DFT results

H_i near the SiO₂/GaN(11̄00) interface, 5.7 Å into the GaN from interface 1, bonded to 1 Ga + 1 N at charge +1, bonded to 3 Ga at charge -1 by r2SCAN meta-GGA (remark: one site in one model; shallow levels aren't counted) → stable charge state at the VBM of GaN 1 e, equilibrium charge state with EF at the conduction band edge of GaN -1 e